Computed values

r2SCAN gives Y$_{8}$CN$_{3}$S$_{3}$ (R-3m, no. 166) an electronic density of states at the Fermi level N(E$_{F}$) of 0.33 per eV per atom. r2SCAN predicts that Co2PtSb6 (P-31m) has an electronic density of states at the Fermi level N(E$_{F}$) of 0.48 per eV per atom. r2SCAN predicts that Sc2Mg3Zr2 (Cmmm) has an electronic density of states at the Fermi level N(E$_{F}$) of 0.72 per eV per atom. r2SCAN gives La$_{2}$Au$_{2}$Ga$_{3}$ (C2/m, no. 12) an electronic density of states at the Fermi level N(E$_{F}$) of 0.58 per eV per atom. r2SCAN predicts that Y3AgZn8 (R3m) has an electronic density of states at the Fermi level N(E$_{F}$) of 0.44 per eV per atom. r2SCAN predicts that Ti$_{2}$V$_{3}$B$_{6}$ (Cmmm, no. 65) has an electronic density of states at the Fermi level N(E$_{F}$) of 0.24 per eV per atom. r2SCAN gives Y$_{2}$FeCo$_{2}$ (Immm, no. 71) an electronic density of states at the Fermi level N(E$_{F}$) of 0.65 per eV per atom. r2SCAN+rVV10 predicts that Ba$_{2}$Au$_{4}$InBi$_{3}$ (P-4m2, no. 115) has an electronic density of states at the Fermi level N(E$_{F}$) of 0.33 per eV per atom.